Formula, Space group, System, Functional, Result
AgAlTe2, I-42d, "(110) biaxial strain, ε = -0.8%", r2SCAN, lowest zone-center optical phonon frequency (negative if imaginary) 30.56 cm^-1; mean clamped-ion dielectric constant 7.586; static refractive index n(0) averaged over directions 2.754
MgPtCuSn, F-43m, -, optPBE-vdW, lowest zone-center optical phonon frequency (negative if imaginary) 71.98 cm^-1
Li2RaGeSe4, I-42m, "(001) biaxial strain, ε = -0.8%", HSE06, lowest zone-center optical phonon frequency (negative if imaginary) 55.15 cm^-1
MgYSn2, P4/mmm, applied [001]–[110] shear of +0.75%, HSE06, lowest zone-center optical phonon frequency (negative if imaginary) 85.03 cm^-1